First-principles data

Within r²SCAN, the (11-20) KCuTe surface [P6_3/mmc] (8.8 Å thick film) is found to have an E_vac − E_VBM of 4.16 eV. Within GGA-PBEsol, the (1 1 0) Pb3Sn2S3Se2 surface [I4mm] (11.8 Å thick film) is found to have an E_vac − E_VBM of 4.23 eV. Within GGA-PBEsol, the (1 1 0) Mg3BN3 surface [P4/mmm] (6.5 Å thick film) is found to have an E_vac − E_VBM of 3.91 eV. Within vdW-DF3-opt2, the (1 0 0) Hg3Zn2Te5 surface [C2] (5.0 Å thick film) is found to have an E_vac − E_VBM of 5.19 eV. the (1 0 0) In4GaAs5 surface [I-4m2] (6.4 Å thick film) was studied in HSE, where its E_vac − E_VBM equals 5.25 eV. Within HSEsol, the (0 0 1) Cr4SnS8 surface [F-43m] (5.0 Å thick film) (remark: doubtful: this k-mesh is coarse for a metal) is found to have an E_vac − E_VBM of 5.95 eV. A 2D sheet of Bi2Sb2Se3Te3 [P2/m] (2L) was studied in rVV10, where its E_vac − E_VBM equals 5.33 eV. A 2D sheet of TiMo4S8Se2 was studied in HSEsol (remark: doubtful), where its E_vac − E_VBM equals 6.02 eV. the (11-20) hexagonal perovskite RbCoCl3 surface [P6_3/mmc] (10.4 Å thick film) was studied in r2SCAN+rVV10 (remark: doubtful: the run may have ended in a false, metastable or unconverged electronic or spin state), where its E_vac − E_VBM equals 5.72 eV. Within GGA-PBEsol, the (0 1 0) MgMnBi2S4Br2 surface [C2/m] (7.8 Å thick film) (remark: not the ground state) is found to have an E_vac − E_VBM of 5.07 eV. A thin (100)-oriented layer of HgZnS2 (slab thickness of about 10 Å, indexed in the ordered cell, S atoms nearest the surface replaced with Te) was studied in r2SCAN-L, where its E_vac − E_VBM equals 5.44 eV. Within vdW-DF-cx, the (10-10) hexagonal BaBr2 surface (14.6 Å thick film) is found to have an E_vac − E_VBM of 6.51 eV. the (0 1 0) CaMg5Se6 surface [C2/m] (11.7 Å thick film) was studied in DFT-LDA, where its E_vac − E_VBM equals 5.16 eV. Within WC, the (1 0 0) InAlPAs surface [Pmn2_1] (4.1 Å thick film) is found to have an E_vac − E_VBM of 5.62 eV. Within r²SCAN, a (110) film of Cs2NaScH6 (about 9 Å thick) is found to have an E_vac − E_VBM of 5.18 eV. the (0 1 0) Ag2HgGeSe3Te surface [Cm] (12.6 Å thick film) was studied in HSE, where its E_vac − E_VBM equals 6.17 eV.